| Formula | Space group | System | Method | Remark | Result |
|---|---|---|---|---|---|
| β-Si3N4(0001) with 6.0 NH2 and 6.0 NH per nm² | - | etch step (*N)2(*NH)GeF + HCl(g) → (*N)2GeClF···*NH2 (HCl adding across the Ge-N back bond (to *NH); Ge in place of the reacting Si atom), 1.50 nm² cell | r2SCAN+rVV10 | this method missed its lab check on barriers; a higher saddle may lie on the way; a proton is already shared or passed in the adsorbed state | energy barrier from the adsorbed reactants to the transition state 1.29 eV |
| a-InGaZnO (In:Ga:Zn = 2:1:3) | - | O atom (bonded to 2 In and 1 Zn; 3.47 Å from the defect) at an O vacancy holding one H (charge -1; as H on metal; the missing O was bonded to 3 In; nearest metals In at 2.1 Å, In at 2.6 Å, In at 2.6 Å, Ga at 2.6 Å and Ga at 3.1 Å) | DFT-r2SCAN | such values missed their lab check; a learned potential made the glass; the structure isn't a minimum in HSE06; it may ionize in a larger cell; metals trap two of the electrons, and in HSE06 such forms are almost never as stable as charge +1 | ¹⁷O NMR quadrupolar coupling parameter C_Q 5.26 MHz; quadrupolar asymmetry parameter ηQ 0.71 |
| first intermediate in the aqueous cleavage of the Ge-O bond of Ge(OH)3-OSiH3 (a cluster model of SiGe's oxide) by water | - | 2 further explicit waters, in pure water, associative path; at this point: adduct | ωB97M-V/SMD//B3LYP-D4 | - | Wiberg bond index of the Ge–O bond to the leaving group 0.62; intrinsic atomic orbital (IAO) charge on the Ge center 1.74 e; net atomic charge of the leaving O from IAO population analysis -1.01 e |
| β-Ga2O3 | C2/m | Zr replacing Ga neighboring a missing O atom, on an Ga site with 6 O neighbours (mean 2.00 Å) and an O site with 4 Ga neighbours (mean 2.01 Å), total moment 1 μB at q = +2 and 0 μB at q = +1, metastable geometry at q = +2 and +1 | DD-r2SCAN | one charge is never the lowest (negative U); the pair isn't bound at some charges; such barriers missed their lab check, and real ones can be far lower | Marcus barrier for electron capture in charge state +2 0.25 eV |
| substrate-free ZrO2 film with a thickness of 12 cation layers, cut parallel to the (011) plane of the polar Pca21 crystal | - | polarization along c, per 38 Å² cell: 3 H2O on each side, 1 H⁺ removed from the positive side and added to the negative side | r2SCAN+rVV10 | not checked against measurements | bulk-referenced out-of-plane strain between cation planes 1 and 2 (labeled from the face with positive bound polarization charge) -8.3 %; bulk-referenced out-of-plane strain between cation planes 2 and 3 (labeled from the face with positive bound polarization charge) 1.7 %; bulk-referenced out-of-plane strain between cation planes 3 and 4 (labeled from the face with positive bound polarization charge) -1.5 %; bulk-referenced out-of-plane strain between cation planes 5 and 6 (labeled from the face with positive bound polarization charge) -0.4 %; bulk-referenced out-of-plane strain between cation planes 6 and 7 (labeled from the face with positive bound polarization charge) 0.0 % |
| ZrN | Fm-3m | compressed along the [100] axis, cell otherwise free to relax | DFT-r2SCAN | - | ε_trans along [010] at ε_axial = −12% 2.7 % |
| bixbyite Y2O3 | - | vanadium replacing Y, at the Y site with 6 O neighbors (average distance 2.28 Å), spin moment 2 μB in the 0 charge state and 3 μB in the -1 charge state | DD-r2SCAN | such values missed their lab check | Franck–Condon relaxation energy in charge state 0 after a vertical transition from charge state -1 1.38 eV; SHR in charge state 0, from the geometry of charge state -1 24; accepting-mode phonon energy ħΩ for charge state 0, along the 0/-1 configuration coordinate 55 meV; Franck–Condon relaxation energy in charge state -1 after a vertical transition from charge state 0 1.34 eV; SHR in charge state -1, from the geometry of charge state 0 25; accepting-mode phonon energy ħΩ for charge state -1, along the 0/-1 configuration coordinate 49 meV |
| La2O3 (0001) (hexagonal, hydroxylated, 10.0 OH/nm²) | - | reaction O-H* + O-Ti(NMe2)3* → (O)2Ti(NMe2)2* + HNMe2 (later ligand exchange; following O-H* + Ti(NMe2)4 → O-Ti(NMe2)3* + HNMe2; the grafted Ti is bonded to one O and one OH of the surface), 1.20 nm² surface cell | r2SCAN+rVV10 | not checked against measurements | surface reaction energy excluding product desorption 0.06 eV |